{"formula": "Nb3Mn", "sg": "P4/nmm", "xc": "PET-OMat-S (machine-learned potential)", "remark": "not the ground state", "E_form [eV atom⁻¹]": 0.1}
{"formula": "Ag5HCl4", "sg": "I4/mmm", "case": "lattice fixed to that of Na5HCl4", "xc": "HSE", "theoretical band gap Eg [eV]": 1.7}